First-principles data

With optB88-vdW//rev-vdW-DF2, we obtain for the elementary step AlCl3* → AlCl2* + Cl* on the Al termination of Al3Ta(110) at 17.9 nm⁻² Ta precoverage (1.4 nm² of surface per periodic cell) (remark: the same calculation in rev-vdW-DF2 missed its lab check on clean surfaces' barriers; no saddle, as the path falls straight to the products; a reactant or product has no intact minimum; further bonds break past the saddle) an energy of the proposed path's top relative to the gas-phase reactant of -4.39 eV. With rev-vdW-DF2, we obtain for the reaction Co(CH2CHCH2)(CO)3* → Co(CH2CHCH2)(CO)2* + CO* on Si-terminated CoSi2(111) precovered with 8.1 Cl per nm² (1.49 nm² cell) (remark: this method missed its lab check on clean surfaces' barriers; the layer rearranges into a higher form than its reference, and a lower one may exist; the barrier may be far too high, as the top wasn't joined to the reactant; any barrier to entering the layer is left out; no saddle, as the path falls straight to the products) an energy of the proposed path's top relative to the gas-phase reactant of 0.11 eV. With optB88-vdW//rev-vdW-DF2, we obtain for AlClI2(ads) → AlI2(ads) + Cl(ads) over Cl-precovered (6.6 per nm²) Al/Co-terminated CoAl(110) (0.91 nm² of surface per periodic cell) (remark: the same calculation in rev-vdW-DF2 missed its lab check on clean surfaces' barriers; the program warned about an electronic state; the layer rearranges into a higher form than its reference, and a lower one may exist; any barrier to entering the layer is left out; no saddle was found on the path) an energy of the proposed path's top relative to the gas-phase reactant of -0.38 eV. Calculations on the reaction Si3H8* → SiH3SiH2SiH2* + H* on Si-terminated TaSi2(10-12) precovered with 6.5 I per nm² (1.53 nm² cell) with rev-vdW-DF2 (remark: this method missed its lab check on clean surfaces' barriers; the surface itself rearranges; the search may have missed a lower arrangement of the layer; the barrier may be far too high, as the top wasn't joined to the reactant; no saddle, as the path falls straight to the products; further bonds break past the saddle) yield an energy of the proposed path's top relative to the gas-phase reactant of 1.44 eV. Calculations on the reaction Ru(cod)(CO)3* → Ru(cod)(CO)2* + CO* on Ru(0001) precovered with 1.3 cod per nm² (1.59 nm² cell, cod: 1,5-cyclooctadiene) with RPBE//rev-vdW-DF2 (remark: no saddle, as the path falls straight to the products; the top lies below the separated reactants or products) yield an energy of the proposed path's top relative to the gas-phase reactant of -1.15 eV. Calculations on the reaction MoF6* → MoF5* + F* on Si-terminated tetragonal MoSi2(112) precovered with 14.5 F per nm² (1.24 nm² cell) with r2SCAN+rVV10//rev-vdW-DF2 (remark: the same calculation in rev-vdW-DF2 missed its lab check on clean surfaces' barriers; the layer has a lower arrangement that the search missed; the surface itself rearranges; counts from the reactant's rearranged layer; the top may be too high, as its layer is in a higher form than the reactant's; may include a further rebuilding of the surface; any barrier to entering the layer is left out; no saddle was found on the path; the top lies below the separated reactants or products) yield an energy of the proposed path's top relative to the gas-phase reactant of -1.15 eV. Calculations on the reaction Si2H6* → 2 SiH3* on Ni/Si-terminated NiSi(111) precovered with 1.9 Me-amd per nm² (1.54 nm² cell, Me-amd: N,N'-dimethylacetamidinate) with optB88-vdW//rev-vdW-DF2 (remark: the same calculation in rev-vdW-DF2 missed its lab check on clean surfaces' barriers; the search may have missed a lower arrangement of the layer; the barrier may be far too high, as the top wasn't joined to the reactant; getting through the layer probably has a higher barrier; no saddle, as the path falls straight to the products) yield an energy of the proposed path's top relative to the gas-phase reactant of 0.13 eV. With rev-vdW-DF2, we obtain for the reaction I2* → 2 I* on Al-terminated Ni2Al3(10-11) (remark: this method missed its lab check; no saddle, as the path falls straight to the products; a reactant or product has no intact minimum) an energy of the proposed path's top relative to the gas-phase reactant of -1.71 eV.